Computed values

| crystal | system | method | remark | O 1s binding energy (referenced to the vacuum level of the adsorbate-free surface, calibrated to one measured line) [eV] |
|---|---|---|---|---|
| hydrogen-passivated Si(100)-2×1 surface with a single H on every dimer atom | O atom (in C2H4O2; bonded to C, and to Si of the surface) of reacted acetic acid (inserted into a surface Si-Si bond), at a coverage of 0.85/nm² | HSE06 ΔSCF on r²SCAN+rVV10 geometries | other products may be lower | 536.35 |